Relaxed structures from a DFT study of these cases:
- RuO4 adsorbed on Si(100)-(2×1), with one OH and one H on each dimer, and every OH on the same side of the row
- the reaction Si-H* + RuO4 → Si-(RuO4·H)* on Si(100)-(2×1), with one OH and one H on each dimer, and every OH on the same side of the row

They can include metastable forms and reference structures, such as a clean host or a free molecule. Learned potentials proposed many of the starting structures, and made any amorphous part.

A slab (H24O8RuSi56), relaxed in r2SCAN+rVV10 with the first 32 atoms held:
89
Lattice="10.8715 0 0 0 10.8715 0 0 0 27.5" pbc="T T F"
H 0.806 0.806 6.005
H 6.239 0.804 6
H 1.912 1.912 6.005
H 7.35 1.914 6
H 3.524 3.524 6.005
H 8.957 3.522 6
H 4.63 4.63 6.005
H 10.068 4.632 6
H 0.804 6.239 6
H 6.242 6.242 6.005
H 7.348 7.348 6.005
H 1.914 7.35 6
H 3.522 8.957 6
H 8.959 8.959 6.005
H 4.632 10.068 6
H 10.066 10.066 6.005
Si 0 0 6.928
Si 5.436 0 6.928
Si 2.718 2.718 6.928
Si 8.154 2.718 6.928
Si 0 5.436 6.928
Si 5.436 5.436 6.928
Si 2.718 8.154 6.928
Si 8.154 8.154 6.928
Si 4.077 1.359 8.287
Si 9.513 1.359 8.287
Si 1.359 4.077 8.287
Si 6.795 4.077 8.287
Si 4.077 6.795 8.287
Si 9.513 6.795 8.287
Si 1.359 9.513 8.287
Si 6.795 9.513 8.287
Si 8.14 0.02 9.647
Si 5.453 2.701 9.638
Si 10.848 2.742 9.638
Si 8.156 5.434 9.64
Si 0.024 8.131 9.65
Si 2.757 10.831 9.637
Si 2.693 5.459 9.652
Si 5.413 8.176 9.653
Si 1.387 1.364 10.883
Si 4.078 4.072 10.923
Si 6.783 6.8 10.95
Si 9.497 9.499 10.94
Si 9.505 4.099 11.048
Si 6.779 1.335 11.068
Si 1.359 6.806 11.096
Si 4.072 9.495 11.102
Si 2.738 2.686 12.235
Si 0.075 10.865 12.218
Si 5.41 5.435 12.257
Si 8.151 8.148 12.29
Si 8.114 2.784 12.444
Si 10.837 5.45 12.469
Si 2.727 8.13 12.531
Si 5.449 10.851 12.495
Si 9.396 1.137 13.483
Si 1.371 3.961 13.622
Si 4.045 1.423 13.735
Si 6.706 4.171 13.752
Si 4.067 6.605 13.775
Si 9.44 6.866 13.779
Si 6.842 9.419 13.785
Si 1.301 9.603 13.776
Si 2.35 0.438 15.038
Si 4.971 3.193 14.986
Si 7.635 5.95 14.984
Si 5.845 7.593 14.988
Si 10.382 8.659 14.99
Si 8.673 10.369 15.006
Si 3.086 4.69 15.166
Si 1.156 2.47 15.471
O 10.627 2.263 16.322
H 5.41 2.737 16.337
O 2.222 3.44 16.326
H 2.884 10.782 16.328
H 8.005 5.547 16.371
O 2.815 5.843 16.358
H 10.768 8.301 16.384
O 8.294 0.114 16.481
O 5.371 8.031 16.504
H 10.351 3.131 16.684
H 8.931 0.767 16.802
H 4.564 7.603 16.819
O 0.012 4.936 16.937
Ru 1.589 5.086 17.626
O 1.317 6.819 18.35
O 2.283 4.327 18.939
H 0.566 6.829 18.96

A slab (H24O8RuSi56), relaxed in r2SCAN+rVV10 with the first 32 atoms held:
89
Lattice="10.8715 0 0 0 10.8715 0 0 0 27.5" pbc="T T F"
H 0.806 0.806 6.005
H 6.239 0.804 6
H 1.912 1.912 6.005
H 7.35 1.914 6
H 3.524 3.524 6.005
H 8.957 3.522 6
H 4.63 4.63 6.005
H 10.068 4.632 6
H 0.804 6.239 6
H 6.242 6.242 6.005
H 7.348 7.348 6.005
H 1.914 7.35 6
H 3.522 8.957 6
H 8.959 8.959 6.005
H 4.632 10.068 6
H 10.066 10.066 6.005
Si 0 0 6.928
Si 5.436 0 6.928
Si 2.718 2.718 6.928
Si 8.154 2.718 6.928
Si 0 5.436 6.928
Si 5.436 5.436 6.928
Si 2.718 8.154 6.928
Si 8.154 8.154 6.928
Si 4.077 1.359 8.287
Si 9.513 1.359 8.287
Si 1.359 4.077 8.287
Si 6.795 4.077 8.287
Si 4.077 6.795 8.287
Si 9.513 6.795 8.287
Si 1.359 9.513 8.287
Si 6.795 9.513 8.287
Si 8.142 0.017 9.648
Si 5.459 2.694 9.631
Si 10.849 2.74 9.64
Si 8.173 5.419 9.641
Si 2.691 5.462 9.648
Si 5.413 8.175 9.646
Si 2.744 10.842 9.635
Si 0.012 8.146 9.661
Si 1.387 1.375 10.901
Si 4.092 4.08 10.905
Si 6.804 6.805 10.926
Si 9.516 9.538 10.976
Si 6.783 1.342 11.061
Si 9.512 4.081 11.069
Si 1.341 6.793 11.089
Si 4.061 9.499 11.079
Si 2.763 2.701 12.218
Si 5.448 5.43 12.23
Si 0.075 0.035 12.272
Si 8.167 8.133 12.281
Si 8.114 2.743 12.443
Si 10.856 5.424 12.489
Si 2.699 8.147 12.492
Si 5.435 10.847 12.464
Si 9.42 1.183 13.625
Si 4.037 1.408 13.712
Si 1.461 3.991 13.656
Si 6.712 4.147 13.737
Si 4.119 6.682 13.702
Si 6.772 9.361 13.741
Si 9.435 6.826 13.78
Si 1.294 9.59 13.781
Si 4.939 3.195 14.944
Si 3.221 4.896 14.944
Si 8.583 10.269 14.883
Si 2.335 0.441 15.012
Si 7.622 5.924 14.982
Si 5.859 7.586 14.976
Si 10.352 8.631 14.965
O 10.136 1.955 15.093
Si 0.991 2.406 15.312
H 9.668 1.623 15.896
O 8.425 0.249 16.327
H 5.321 2.818 16.336
O 10.694 5.216 16.303
H 2.839 10.852 16.337
O 2.809 5.424 16.439
H 7.947 5.543 16.383
H 10.693 8.335 16.384
O 5.421 8.086 16.491
O 1.195 2.996 16.757
H 4.682 7.623 16.903
H 8.121 10.672 17.121
Ru 1.15 5.025 17.355
O 1.269 6.879 17.847
H 0.501 7.133 18.376
O 1.236 4.422 18.91

A slab (H24O8RuSi56), relaxed in r2SCAN+rVV10 with the first 32 atoms held:
89
Lattice="10.8715 0 0 0 10.8715 0 0 0 27.5" pbc="T T F"
H 0.806 0.806 6.005
H 6.239 0.804 6
H 1.912 1.912 6.005
H 7.35 1.914 6
H 3.524 3.524 6.005
H 8.957 3.522 6
H 4.63 4.63 6.005
H 10.068 4.632 6
H 0.804 6.239 6
H 6.242 6.242 6.005
H 7.348 7.348 6.005
H 1.914 7.35 6
H 3.522 8.957 6
H 8.959 8.959 6.005
H 4.632 10.068 6
H 10.066 10.066 6.005
Si 0 0 6.928
Si 5.436 0 6.928
Si 2.718 2.718 6.928
Si 8.154 2.718 6.928
Si 0 5.436 6.928
Si 5.436 5.436 6.928
Si 2.718 8.154 6.928
Si 8.154 8.154 6.928
Si 4.077 1.359 8.287
Si 9.513 1.359 8.287
Si 1.359 4.077 8.287
Si 6.795 4.077 8.287
Si 4.077 6.795 8.287
Si 9.513 6.795 8.287
Si 1.359 9.513 8.287
Si 6.795 9.513 8.287
Si 8.142 0.017 9.648
Si 5.459 2.695 9.631
Si 10.849 2.74 9.64
Si 8.172 5.419 9.641
Si 2.69 5.462 9.648
Si 5.413 8.174 9.646
Si 2.744 10.841 9.634
Si 0.012 8.146 9.661
Si 1.387 1.374 10.9
Si 4.092 4.081 10.905
Si 6.804 6.805 10.927
Si 9.516 9.538 10.976
Si 6.783 1.342 11.061
Si 9.512 4.081 11.069
Si 1.341 6.794 11.089
Si 4.061 9.499 11.079
Si 2.763 2.699 12.216
Si 5.446 5.431 12.231
Si 0.075 0.035 12.272
Si 8.168 8.133 12.281
Si 8.114 2.743 12.443
Si 10.856 5.425 12.489
Si 2.698 8.148 12.493
Si 5.435 10.846 12.463
Si 9.42 1.183 13.625
Si 4.037 1.407 13.711
Si 1.462 3.989 13.653
Si 6.713 4.148 13.736
Si 4.118 6.683 13.704
Si 6.773 9.361 13.739
Si 9.435 6.827 13.781
Si 1.293 9.59 13.782
Si 4.942 3.193 14.941
Si 3.223 4.891 14.942
Si 8.584 10.269 14.884
Si 2.336 0.442 15.013
Si 7.621 5.924 14.982
Si 5.86 7.588 14.976
Si 10.352 8.631 14.967
O 10.137 1.956 15.093
Si 0.991 2.407 15.311
H 9.669 1.625 15.897
O 8.423 0.249 16.327
H 5.322 2.817 16.334
O 10.661 5.229 16.309
H 2.84 10.854 16.338
O 2.812 5.395 16.445
H 7.943 5.543 16.384
H 10.694 8.333 16.386
O 5.424 8.093 16.491
O 1.191 3.004 16.754
H 4.689 7.63 16.908
H 8.126 10.669 17.122
Ru 1.135 5.03 17.339
O 1.285 6.887 17.833
H 0.555 7.133 18.416
O 1.129 4.45 18.914

A slab (H24O8RuSi56), relaxed in r2SCAN+rVV10 with the first 32 atoms held:
89
Lattice="10.8715 0 0 0 10.8715 0 0 0 27.5" pbc="T T F"
H 0.806 0.806 6.006
H 6.239 0.804 6
H 1.912 1.912 6.006
H 7.35 1.914 6
H 3.524 3.524 6.006
H 8.957 3.522 6
H 4.63 4.63 6.006
H 10.068 4.632 6
H 0.804 6.239 6
H 6.242 6.242 6.006
H 7.348 7.348 6.006
H 1.914 7.35 6
H 3.522 8.957 6
H 8.959 8.959 6.006
H 4.632 10.068 6
H 10.066 10.066 6.006
Si 0 0 6.928
Si 5.436 0 6.928
Si 2.718 2.718 6.928
Si 8.154 2.718 6.928
Si 0 5.436 6.928
Si 5.436 5.436 6.928
Si 2.718 8.154 6.928
Si 8.154 8.154 6.928
Si 4.077 1.359 8.287
Si 9.513 1.359 8.287
Si 1.359 4.077 8.287
Si 6.795 4.077 8.287
Si 4.077 6.795 8.287
Si 9.513 6.795 8.287
Si 1.359 9.513 8.287
Si 6.795 9.513 8.287
Si 8.107 0.027 9.629
Si 0.033 2.718 9.632
Si 5.453 2.678 9.627
Si 8.161 5.465 9.633
Si 2.693 5.443 9.655
Si 0.002 8.13 9.652
Si 5.394 8.199 9.66
Si 2.773 10.829 9.664
Si 4.058 4.017 10.924
Si 9.446 9.497 10.915
Si 1.421 1.354 10.963
Si 9.598 4.153 10.954
Si 6.791 6.85 10.958
Si 6.747 1.325 11.06
Si 1.362 6.803 11.081
Si 4.15 9.574 11.162
Si 8.224 2.778 12.2
Si 5.436 5.387 12.177
Si 10.861 10.827 12.167
Si 2.773 2.689 12.386
Si 8.101 8.225 12.368
Si 0.005 5.442 12.486
Si 2.721 8.154 12.47
Si 5.503 0.052 12.698
Si 9.629 1.444 13.463
Si 6.934 4.183 13.511
Si 4.049 6.555 13.639
Si 9.394 6.829 13.724
Si 1.136 9.467 13.683
Si 1.386 3.982 13.778
Si 3.77 1.093 13.851
Si 6.564 9.238 13.9
O 8.572 0.582 14.455
O 6.12 3.095 14.504
Ru 6.447 0.943 14.729
Si 0.389 2.201 14.93
Si 7.658 5.858 14.94
Si 1.891 0.338 14.979
Si 3.124 4.921 15.015
Si 5.757 7.337 14.964
Si 10.361 8.496 15.014
O 4.396 1.67 15.366
Si 4.814 3.269 15.536
O 7.205 9.751 15.468
Si 8.796 10.213 15.557
H 8.059 5.33 16.28
H 0.069 8.046 16.314
O 10.526 2.506 16.412
H 2.295 10.848 16.37
O 2.655 5.546 16.483
O 5.177 7.663 16.497
H 3.22 6.253 16.821
H 5.32 3.469 16.918
H 9.503 0.892 17.015
H 0.086 3.136 16.995
H 5.644 8.361 16.967
O 9.168 10.852 16.996

A slab (H24O4Si56), relaxed in r2SCAN+rVV10 with the first 32 atoms held:
84
Lattice="10.8715 0 0 0 10.8715 0 0 0 27.5" pbc="T T F"
H 0.806 0.806 6.006
H 6.239 0.804 6
H 1.912 1.912 6.006
H 7.35 1.914 6
H 3.524 3.524 6.006
H 8.957 3.522 6
H 4.63 4.63 6.006
H 10.068 4.632 6
H 0.804 6.239 6
H 6.242 6.242 6.006
H 7.348 7.348 6.006
H 1.914 7.35 6
H 3.522 8.957 6
H 8.959 8.959 6.006
H 4.632 10.068 6
H 10.066 10.066 6.006
Si 0 0 6.928
Si 5.436 0 6.928
Si 2.718 2.718 6.928
Si 8.154 2.718 6.928
Si 0 5.436 6.928
Si 5.436 5.436 6.928
Si 2.718 8.154 6.928
Si 8.154 8.154 6.928
Si 4.077 1.359 8.287
Si 9.513 1.359 8.287
Si 1.359 4.077 8.287
Si 6.795 4.077 8.287
Si 4.077 6.795 8.287
Si 9.513 6.795 8.287
Si 1.359 9.513 8.287
Si 6.795 9.513 8.287
Si 8.131 0.023 9.644
Si 5.457 2.696 9.644
Si 10.849 2.741 9.644
Si 8.176 5.415 9.644
Si 2.695 5.458 9.644
Si 0.021 8.132 9.644
Si 5.414 8.177 9.644
Si 2.74 10.85 9.643
Si 1.359 1.36 10.922
Si 4.074 4.075 10.922
Si 6.795 6.797 10.923
Si 9.51 9.511 10.923
Si 6.795 1.359 11.08
Si 9.513 4.079 11.079
Si 1.359 6.795 11.079
Si 4.078 9.515 11.08
Si 2.726 2.708 12.245
Si 5.445 5.424 12.237
Si 8.162 8.145 12.247
Si 0.011 10.86 12.237
Si 8.157 2.716 12.475
Si 0.005 5.433 12.479
Si 2.722 8.152 12.474
Si 5.441 10.869 12.481
Si 9.585 1.279 13.712
Si 4.015 1.425 13.734
Si 1.429 3.998 13.726
Si 6.731 4.142 13.728
Si 4.147 6.714 13.713
Si 9.452 6.86 13.734
Si 6.865 9.434 13.73
Si 1.297 9.577 13.727
Si 2.218 0.501 14.939
Si 0.493 2.202 14.944
Si 4.937 3.224 14.943
Si 3.216 4.929 14.945
Si 7.654 5.937 14.94
Si 5.927 7.637 14.945
Si 10.375 8.658 14.942
Si 8.655 10.365 14.945
H 2.577 0.132 16.342
H 5.305 2.865 16.346
H 8.014 5.567 16.343
H 10.743 8.299 16.346
O 10.824 2.569 16.477
O 2.697 5.326 16.476
O 5.383 8.004 16.476
O 8.144 10.769 16.479
H 8.692 0.538 16.943
H 3.236 5.971 16.947
H 0.506 3.17 16.985
H 5.941 8.593 16.993

A slab (H24O8RuSi56), relaxed in r2SCAN+rVV10 with the first 32 atoms held:
89
Lattice="10.8715 0 0 0 10.8715 0 0 0 27.5" pbc="T T F"
H 0.806 0.806 6.006
H 6.239 0.804 6
H 1.912 1.912 6.006
H 7.35 1.914 6
H 3.524 3.524 6.006
H 8.957 3.522 6
H 4.63 4.63 6.006
H 10.068 4.632 6
H 0.804 6.239 6
H 6.242 6.242 6.006
H 7.348 7.348 6.006
H 1.914 7.35 6
H 3.522 8.957 6
H 8.959 8.959 6.006
H 4.632 10.068 6
H 10.066 10.066 6.006
Si 0 0 6.928
Si 5.436 0 6.928
Si 2.718 2.718 6.928
Si 8.154 2.718 6.928
Si 0 5.436 6.928
Si 5.436 5.436 6.928
Si 2.718 8.154 6.928
Si 8.154 8.154 6.928
Si 4.077 1.359 8.287
Si 9.513 1.359 8.287
Si 1.359 4.077 8.287
Si 6.795 4.077 8.287
Si 4.077 6.795 8.287
Si 9.513 6.795 8.287
Si 1.359 9.513 8.287
Si 6.795 9.513 8.287
Si 8.124 0.045 9.634
Si 5.465 2.703 9.638
Si 2.711 5.455 9.648
Si 0.025 8.134 9.645
Si 5.441 8.125 9.636
Si 2.71 10.851 9.616
Si 10.857 2.735 9.659
Si 8.16 5.439 9.676
Si 4.127 4.104 10.933
Si 3.991 9.41 10.949
Si 9.51 9.541 10.891
Si 1.384 1.363 10.956
Si 6.828 6.836 11.039
Si 6.774 1.362 11.078
Si 9.5 4.072 11.083
Si 1.367 6.785 11.076
Si 0.008 10.84 12.246
Si 5.336 10.752 12.245
Si 2.793 2.735 12.251
Si 5.474 5.402 12.345
Si 8.165 8.326 12.329
Si 8.145 2.714 12.519
Si 10.864 5.453 12.457
Si 2.74 8.102 12.502
Si 3.927 1.16 13.574
Si 9.698 1.385 13.691
Si 1.466 4.034 13.673
Si 9.548 7.006 13.677
Si 1.289 9.539 13.724
Si 6.655 9.569 13.719
Si 6.987 4.33 13.828
Si 4.175 6.684 13.826
O 5.024 1.711 14.758
Si 2.174 0.452 14.913
O 8.94 0.483 14.904
Si 0.604 2.274 14.928
Si 7.827 6.174 14.93
Si 3.171 4.885 15.004
Si 5.963 7.705 14.981
Si 10.642 8.451 15.108
Ru 6.913 0.415 15.168
O 6.328 3.775 15.264
Si 4.848 3.186 15.558
Si 9.303 10.16 16.068
H 0.482 7.724 16.201
H 2.691 0.119 16.274
H 8.208 5.729 16.303
O 0.097 2.667 16.474
O 2.509 5.263 16.491
O 5.574 8.133 16.531
O 7.76 9.983 16.51
H 0.534 3.426 16.876
H 6.243 8.759 16.867
H 4.719 2.875 17.005
H 2.961 5.929 17.018
O 10.35 10.804 17.132
H 10.351 0.887 17.296

A slab (H24O8RuSi56), relaxed in r2SCAN+rVV10 with the first 32 atoms held:
89
Lattice="10.8715 0 0 0 10.8715 0 0 0 27.5" pbc="T T F"
H 0.806 0.806 6.006
H 6.239 0.804 6
H 1.912 1.912 6.006
H 7.35 1.914 6
H 3.524 3.524 6.006
H 8.957 3.522 6
H 4.63 4.63 6.006
H 10.068 4.632 6
H 0.804 6.239 6
H 6.242 6.242 6.006
H 7.348 7.348 6.006
H 1.914 7.35 6
H 3.522 8.957 6
H 8.959 8.959 6.006
H 4.632 10.068 6
H 10.066 10.066 6.006
Si 0 0 6.928
Si 5.436 0 6.928
Si 2.718 2.718 6.928
Si 8.154 2.718 6.928
Si 0 5.436 6.928
Si 5.436 5.436 6.928
Si 2.718 8.154 6.928
Si 8.154 8.154 6.928
Si 4.077 1.359 8.287
Si 9.513 1.359 8.287
Si 1.359 4.077 8.287
Si 6.795 4.077 8.287
Si 4.077 6.795 8.287
Si 9.513 6.795 8.287
Si 1.359 9.513 8.287
Si 6.795 9.513 8.287
Si 8.126 0.044 9.633
Si 5.466 2.702 9.637
Si 2.71 5.456 9.647
Si 0.023 8.135 9.647
Si 5.442 8.125 9.636
Si 2.709 10.851 9.616
Si 10.858 2.735 9.658
Si 8.159 5.441 9.678
Si 4.126 4.102 10.929
Si 3.993 9.409 10.947
Si 9.507 9.542 10.897
Si 1.381 1.362 10.957
Si 6.827 6.839 11.042
Si 6.778 1.362 11.076
Si 9.505 4.075 11.081
Si 1.367 6.786 11.074
Si 2.79 2.737 12.248
Si 5.333 10.756 12.243
Si 5.473 5.398 12.34
Si 8.159 8.332 12.339
Si 0.006 10.842 12.251
Si 8.154 2.715 12.512
Si 10.863 5.457 12.458
Si 2.743 8.1 12.499
Si 3.925 1.164 13.572
Si 9.692 1.375 13.708
Si 1.46 4.031 13.67
Si 9.552 7.013 13.682
Si 1.294 9.539 13.719
Si 6.619 9.547 13.728
Si 6.989 4.328 13.819
Si 4.166 6.67 13.822
O 5.017 1.72 14.756
Si 2.173 0.453 14.909
O 8.918 0.485 14.914
Si 0.599 2.273 14.927
Si 7.832 6.168 14.926
Si 3.163 4.877 15.004
Si 5.952 7.673 14.982
Si 10.649 8.461 15.107
Ru 6.819 0.347 15.246
O 6.329 3.781 15.255
Si 4.851 3.191 15.557
Si 9.299 10.159 16.067
H 0.49 7.73 16.197
H 2.691 0.121 16.27
H 8.206 5.717 16.3
O 0.104 2.673 16.474
O 2.501 5.256 16.491
O 5.565 8.085 16.536
O 7.778 9.893 16.523
H 0.552 3.427 16.874
H 6.253 8.676 16.893
H 4.733 2.882 17.005
H 2.954 5.923 17.017
O 10.332 10.818 17.137
H 10.347 0.904 17.277
